crystal, system, functional, remark, result
neutral 180° domain wall in SnS-type monolayer PbGeTe₂ with Ge and Te on top and Pb and Te at the bottom, "started on a row with a lower metal, two walls per 10 cells", r2SCAN+rVV10, "not checked against measurements; the wall may be at a saddle, and functionals differ widely", wall line energy γDW (negative values indicate a preference for stripes) 52.09 meV/Å; domain-wall width from the steepest row-to-row gradient 4.4 Å; maximum polar displacement between domain walls normalized to the single-domain value 0.99
uncharged 180° wall between polar domains in SnS-structured monolayer SiS, "initialized with the wall between two rows, supercell of 6 cells with two walls", r2SCAN+rVV10, "not checked against measurements; the wall may be at a saddle, and functionals differ widely", wall line energy γDW (negative values indicate a preference for stripes) 196.74 meV/Å; maximum polar displacement between domain walls normalized to the single-domain value 1.14
neutral 180° domain wall in SnS-type monolayer PbGeS₂ with Ge and S on top and Pb and S at the bottom, "started on a row with a lower metal, two walls per 10 cells", DFT-PBEsol, "not checked against measurements; the wall may be at a saddle, and functionals differ widely", wall line energy γDW (negative values indicate a preference for stripes) 42.03 meV/Å; domain-wall width from the steepest row-to-row gradient 4.0 Å; maximum polar displacement between domain walls normalized to the single-domain value 1.01